methylated amorphous SiO2 (a model of SiOCH), with 2.8 Si-CH3 and 1.4 OH per nm², reaction AcOH → OAc* + H* (by O-H scission, opening one of the surface's Si-O bonds; AcOH = acetic acid), 1.45 nm² cell, gas at 10 Pa / transition-state theory on HSE06-D3(BJ)//r2SCAN+rVV10 (remark: r2SCAN+rVV10 missed its lab check on sticking probabilities; a lower, reacted state exists; one patch of a glass that a learned potential made; the product can fall back, so it assumes a further step that takes 1 s; the slab may have a lower form; with estimated vibrations) / log10 of the net rate per site in s⁻¹, ignoring competing reactions (150 °C) -14.5 / log10 of the net rate per site in s⁻¹, ignoring competing reactions (250 °C) -14.5 / log10 of the net rate per site in s⁻¹, ignoring competing reactions (350 °C) -14.5 / log10 of the net rate per site in s⁻¹, ignoring competing reactions (450 °C) -14.4